Calculations on α-zinc pyrovanadate (+3% biaxial strain parallel to (001)) with r2SCAN+D3(BJ)-ATM yield an average ε_∞ of 4.037 and a static refractive index n(0) averaged over directions of 2.009.
Calculations on WTa₂Ti [P4/mmm] with PBEsol yield a bulk modulus of 194 GPa.
With HISS, we obtain for antiperovskite AlLu₃C [Pm3̄m] an atomic volume of 21 Å³/atom.
With r2SCAN, we obtain for ordered CuIn₀.₅Ga₀.₅Te₂ [I4̄2m] an E_f of -0.4 eV/atom.
Calculations on Si₃Te₄ [R3̄m] with rVV10 yield a lowest zone-center optical phonon frequency (negative if imaginary) of 23.72 1/cm.
Calculations on ZnTe [P63mc] with GW (G₀W₀@r2SCAN) yield a calculated VBM–CBM gap of 2.4 eV. When ZnTe (phase not stated) is measured, the band gap is 2.25 eV (direct, mainly room-temperature values).
Calculations on InN [R3m] with sX-LDA yield a calculated direct band gap of 0.168 eV. As measured, InN (P63mc) has a band gap of 0.7 eV (300 K, direct).
With HSE06, we obtain for HfSc₂N₃ [I4/mmm] an elastic modulus C33 of 504.4 GPa, an elastic modulus C44 of 186.3 GPa, a VRH Poisson's ratio of 0.191, a longitudinal acoustic velocity (polycrystalline average) of 8.058 km s⁻¹, a S-wave velocity of the polycrystalline material of 4.979 km s⁻¹ and a Debye temperature from elastic constants of 727.7 K.